First-principles data

Compound, Space group, Functional, Width of Eu²⁺'s emission band at 300 K [meV]
tetragonal calcium silicon nitride (CaSiN2), I-42d, a calculation of Eu²⁺'s light (r2SCAN+U ΔSCF and a learned potential's force constants), 183